DFT results

Task: estimate the DFT (LDA) result for Nb2ZrTiSi4 (space group Pm).
Answer: electronic DOS in a window of about ±0.4 eV centered on the Fermi energy 0.519 states/eV per atom

Q: What does PET-OMAD-S (machine-learned potential) give for hexagonal Sr₃NBi (space group P6₃/mmc)?
A: The mean atomic volume is 28.9 Å³ per atom.

Q: What does TPSS give for Sc2HfIn (space group P4/mmm) (remark: doubtful: it includes the strain energy of another functional's geometry)?
A: The formation energy per atom is -0.24 eV per atom.

Q: What does DFT-PBEsol give for monoclinic CaScCuSe₃ (space group P2₁/m) (remark: doubtful: the gap is so narrow that the bands may be inverted)?
A: The average electron effective mass is 0.46 m₀.

Task: estimate the hybrid DFT (HSE06) result for orthorhombic Ag₂SiSTe₂ (space group Cmc2₁).
Answer: theoretical Eg 1.38 eV

Q: What does PET-OMAD-S (machine-learned potential) give for SrPt3C (space group P4mm)?
A: The formation energy per atom is -0.20 eV per atom.

Task: estimate the r2SCAN+rVV10 result for an ultrathin sheet of MnSeTe (bilayer, parallel stacking, Se over Te).
Answer: magnetic moment per atom 1.04 μB/atom

Q: What does DFT (r2SCAN) give for orthorhombic ZrSnGe₂O₈ (space group Cmmm) ((1,1) superlattice)?
A: The formation energy per atom is -2.26 eV per atom.

Q: What does DFT-PBEsol give for orthorhombic Ca₂Pb₄Te₃Se₃ (space group Pmmn) ((2,2) superlattice) (remark: doubtful)?
A: The average electron effective mass is 0.19 m₀.

Q: What does DFT (r2SCAN) give for tetragonal MgHfZrPd (space group P4mm)?
A: The electronic DOS in a window of about ±0.4 eV centered on the Fermi energy is 0.540 states/eV per atom.

Task: estimate the SevenNet-l3i5 (machine-learned potential) result for orthorhombic FeRuAlP (space group Pmm2) ((1,1) superlattice).
Answer: formation energy per atom -0.39 eV per atom

Task: estimate the DFT (r2SCAN) result for tetragonal CuBSeS (space group P4̄) ((2,2) superlattice).
Answer: threshold energy for strong absorption (10 per micrometer) 2.961 eV, reflectance R at λ = 589 nm 27.72 %, optical constant n at 589 nm 3.224, extinction coefficient at 589 nm 0.001, optical constant n at 193 nm 2.781 and extinction coefficient at 193 nm 1.442